Simulation summary

Crystal; Symmetry; Method; Modulus of elasticity in shear [GPa]; Young modulus [GPa]; Poisson coefficient; Calculated density [g/cm³]; Bulk modulus [GPa]; Universal anisotropy index A^U
H2NaPd3; Cmmm; DFT (r2SCAN); 35.0; 95.1; 0.36; 8.36; 113; 2.7